crystal & space group & case & functional & formation energy of H_i⁺ at the VBM [eV] \\
\hline
OsTe2 & Pnnm & interstitial H & r2SCAN, against HSE06's band edges & 0.86 \\
AgInS2 & Pna21 & interstitial H & r2SCAN, against HSE06's band edges & 0.17 \\
GaAlSbAs & R3m & interstitial hydrogen atom (H_i) & r2SCAN, against HSE06's band edges & 1.39 \\
arsenopyrite-type rhodium diantimonide & - & interstitial hydrogen atom (H_i) & r2SCAN, against HSE06's band edges & 1.31 \\
ScSe2 & C2/m & interstitial hydrogen atom (H_i) & r2SCAN, against HSE06's band edges & 0.84 \\
beta-Ca3Al2N4 & - & interstitial hydrogen atom (H_i) & r2SCAN+rVV10, against HSE06's band edges & -0.82 \\
Cd2OTe & I-42d & interstitial hydrogen atom (H_i) & r2SCAN, against HSE06's band edges & -0.23 \\
Cd2OSe & I-42d & interstitial H & r2SCAN, against HSE06's band edges & -0.61 \\
Ag2CdSnTe3S & Cm & interstitial H & r2SCAN+rVV10, against HSE06's band edges & 0.97 \\
HgCd2Te3 & Cc & interstitial hydrogen atom (H_i) & r2SCAN+rVV10, against HSE06's band edges & 0.97 \\
Cu2HgSnSe3S & Cm & interstitial hydrogen atom (H_i) & r2SCAN, against HSE06's band edges & 0.88 \\
CuIn3As2Se2 & P-4m2 & interstitial H & r2SCAN+rVV10, against HSE06's band edges & 0.99 \\
Ag2HgGeTeS3 & Cm & interstitial hydrogen atom (H_i) & r2SCAN+rVV10, against HSE06's band edges & 0.60 \\
Hg3CdTe4 & P-43m & interstitial hydrogen atom (H_i) & r2SCAN+rVV10, against HSE06's band edges & 1.29 \\
AgHg2GaS4 & I-42m & interstitial hydrogen atom (H_i) & r2SCAN, against HSE06's band edges & 0.03 \\
NbRhSn half-Heusler & - & interstitial hydrogen atom (H_i) & r2SCAN+rVV10, against HSE06's band edges & 0.43 \\